DFT results

Formula	System	Method	Remark	Result
Al2SiO5/GaN(0001) stack	Ga dangling bond (backed by three N) with added OH (charge 0; 0.2 Å into the amorphous Al2SiO5 from the interface at the Ga face (0001) of GaN; nearest its centre are O at 0.6 Å, H at 1.0 Å and Ga at 1.4 Å) in a stack	PBEsol on HSE06 geometries	atoms' shifts narrowly missed their lab check; one small model of the interface	initial-state Ga 2p binding-energy shift caused by the defect (one atom 4.5 Å from the defect's centre) 0.14 eV
amorphous Al2O3 on amorphous InGaZnO4	O vacancy with added 2 H (charge +4; 1.9 Å into the amorphous InGaZnO4 from the interface; nearest its centre are Ga at 1.2 Å, O at 1.3 Å and H at 1.5 Å) in a stack	PBEsol on HSE06 geometries	atoms' shifts narrowly missed their lab check; one small model of the interface; includes a wider rearrangement of the stack; atoms move off their sites; the passivant doesn't stay bonded at the defect	initial-state Ga 2p binding-energy shift caused by the defect (one atom 3.7 Å from the defect's centre) 0.43 eV; initial-state O 1s binding-energy shift caused by the defect (one atom 3.9 Å from the defect's centre, the lower in value of 2 sorts there) 0.04 eV; initial-state O 1s binding-energy shift caused by the defect (one atom 3.9 Å from the defect's centre, the higher in value of 2 sorts there) 0.76 eV; initial-state O 1s binding-energy shift caused by the defect (one atom 4.0 Å from the defect's centre) 1.07 eV; initial-state O 1s binding-energy shift caused by the defect (one atom 4.1 Å from the defect's centre) 0.93 eV; initial-state O 1s binding-energy shift caused by the defect (one atom 4.3 Å from the defect's centre) 0.72 eV
Al2O3/GaN(0001) stack	Ga vacancy (charge +3; 6.1 Å into the GaN from the interface at the Ga face (0001) of GaN; nearest its centre are N at 0.2 Å, N at 1.6 Å and N at 1.6 Å) in a stack	PBEsol on HSE06 geometries	atoms' shifts narrowly missed their lab check; one small model of the interface; the glass has partly ordered; atoms move off their sites	initial-state Ga 2p binding-energy shift caused by the defect (mean over 2 atoms 3.1 Å from the defect's centre, the highest in value of 3 sorts there) 1.14 eV; initial-state Ga 2p binding-energy shift caused by the defect (mean over 2 atoms 3.2 Å from the defect's centre, the lower in value of 2 sorts there) 0.84 eV; initial-state Ga 2p binding-energy shift caused by the defect (one atom 3.2 Å from the defect's centre, the higher in value of 2 sorts there) 0.93 eV; initial-state N 1s binding-energy shift caused by the defect (one atom 3.2 Å from the defect's centre) 0.62 eV; initial-state Ga 2p binding-energy shift caused by the defect (mean over 2 atoms 3.5 Å from the defect's centre) 1.68 eV; initial-state N 1s binding-energy shift caused by the defect (one atom 3.7 Å from the defect's centre) 1.18 eV